At the DD-PBE0 on HSE06 geometries level, the (P_N + F_N) complex in wurtzite gallium nitride (charge +1, spin 1/2, about C1 symmetry, nucleus: Ga with 4 N at 1.94 to 1.95 Å, 3.14 Å from the atom with the most spin) (remark: this charge is never the stable one; the isotropic part lacks core polarization) shows a ⁶⁹Ga isotropic hyperfine coupling of 51.4 MHz and an axial hyperfine coupling constant b of ⁶⁹Ga (with A∥ = a + 2b) of 3.22 MHz.